the gas-phase formation of RhH2Cl and SiH3Cl from RhHCl2 and SiH4 via ligand exchange was studied in ωB97M-V//ωB97X-D3(BJ) (remark: not checked against measurements), where its enthalpy of reaction at 298 K equals -64.3 kJ/mol, its Gibbs free energy of reaction at 100 °C and 1 bar equals -64.6 kJ/mol, its Gibbs free energy of reaction at 200 °C and 1 bar equals -65.2 kJ/mol, its Gibbs free energy of reaction at 300 °C and 1 bar equals -65.7 kJ/mol and its Gibbs free energy of reaction at 400 °C and 1 bar equals -66.4 kJ/mol.

Within PBEsol ΔSCF on r2SCAN+rVV10 geometries, a surface N atom (bonded to 2 H and 2 Si; donating 2 H bonds to O; 1.3 Å below the adsorbate-free surface's top heavy atom) beside intact adsorbed BF3 on β-Si3N4(0001) (6.0 OH/nm², 6.0 NH/nm²) (adsorption density 0.67 nm⁻²) (remark: its lab check passed, but had no case like this; the surface is metastable, as it has a lower form; a bond of the surface opens) is found to have an EB(N 1s) (adsorbate-free surface E_vac = 0, calibrated to one experimental line) of 405.32 eV and a N 1s binding energy shift relative to the substrate peak of 2.40 eV.

Within r2SCAN+rVV10//rev-vdW-DF2, the reaction SiH2I2* → SiH2I* + I* on Si-terminated CoSi2(111) precovered with 5.4 Co per nm² (1.12 nm² cell) (remark: the same calculation in rev-vdW-DF2 missed its lab check on clean surfaces' barriers; may include the slab's own magnetism; the saddle has no imaginary mode on a rigid slab; the barrier may be too low, as DFT didn't follow the whole path; an earlier saddle may be higher) is found to have an Ea,rev (from separately adsorbed products) of 1.74 eV.

the reaction Al(acac)(CH3)2* → Al(CH3)2* + acac* on Mo(111) (acac: acetylacetonate) was studied in optB88-vdW//rev-vdW-DF2 (remark: this method puts whole depositions too far uphill), where its reaction energy with each species adsorbed separately equals -0.01 eV.

the reaction Ti(NH)I3* + H* → Ti(NH)I2* + HI* on N/Ti-terminated TiN(100) was studied in harmonic transition-state theory on rev-vdW-DF2 (remark: this method missed its lab check on barriers; the path's real top is probably higher; only an estimate, as no saddle converged), where its log10(kf/s⁻¹) at 300 °C, per site at unit coverages equals -0.4.

An N atom (bonded to 2 C and Si, and to Hf of the surface) of intact adsorbed SiMe2(NMe2)2 on F-terminated monoclinic HfO2(001) (7.6 bridging F/nm²) (adsorption density 0.95 nm⁻²) was studied in r2SCAN ΔSCF on r2SCAN+rVV10 geometries (remark: its lab check passed, but had no case like this; one of several forms of this termination; the surface is metastable, as it has a lower form), where its EB(N 1s) (adsorbate-free surface E_vac = 0, calibrated to one experimental line) equals 404.62 eV.

Within DFT (r2SCAN), heavily thallium-doped Si3Ge (P-4m2) with 4.17% silicon-site substitution (1.5×10²¹ cm⁻³) (long-range-ordered alloy, q = 0 dopant with periodic images, nearest neighbors 2 Si and 2 Ge, r2SCAN lattice of the undoped host, site point group mm2, no SOC) (remark: the same calculation in HSE06 missed its lab check; another form is close in energy, and other methods may prefer it; the band is ill-defined at some k-points; the mass is rough, as the band is strongly mixed) is found to have a hole Drude effective mass of 0.384 m_0 and an unscreened plasma frequency of 2.33 eV.

Within r2SCAN ΔSCF on r2SCAN+rVV10 geometries, a surface In atom (bonded to 5 O, and to O of the adsorbate; 1.4 Å below the adsorbate-free surface's top heavy atom; one of 2 alike) beside the adsorbed product of the step OH* + EtOH → OEt* + H2O on hydroxylated (111)-oriented slab of bixbyite In2O3 with 3.4 bridged OH groups per nm² (adsorption density 0.56 nm⁻²) (remark: its calibration, in a metal, may not carry over; the product may have lower forms) is found to have an EB(In 3d5/2) (adsorbate-free surface E_vac = 0, calibrated to one experimental line) of 448.43 eV.

Within r2SCAN on r2SCAN+rVV10 geometries, 2H-MoTe2 (P63/mmc) with Br on 1% of the Te sites (2.6×10²⁰ cm⁻³) (bulk layered crystal, periodic array of neutral dopants, at the undoped r2SCAN+rVV10 lattice, site symmetry m, no spin-orbit coupling) (remark: not checked against measurements; another form is close in energy, and other methods may prefer it; other states lie between the host-like edges) is found to have a computed doping-induced change in the separation of the host-like conduction and valence band edges of 0.006 eV.

A (110)-oriented surface of hafnium carbide (HfC) in Fm-3m (Hf site 0.04 Å under the highest surface atom, stepped slab, 16.4 Å thick, 4.64 × 6.56 Å² cell) was studied in DFT (r2SCAN), where its net Bader charge equals 1.89 e and its shortest hafnium-carbon distance equals 2.129 Å.

Within HISS, an O vacancy with added 2 Cl near the interface of SiO2 on Si(001) (model 2) (0.8 Å into the Si from interface 1) (remark: one site in one model; one charge is only metastable; includes a wider rearrangement of the stack; the same calculation in HSE06 missed its lab check) is found to have a +2/0 trap level above the silicon valence band edge of -0.78 eV, a +1/0 trap level above the silicon valence band edge of -1.75 eV and a 0/-1 trap level above the silicon valence band edge of 3.07 eV.

Sn_Zn in sphalerite zinc telluride (total magnetic moment 0 μB for q = +2 and 1 μB for q = +1) was studied in HISS (remark: this method missed its lab check), where its transition level ε(2+/1+) measured from the VBM equals 0.94 eV and its transition level ε(2+/1+) measured down from the CBM equals 1.69 eV.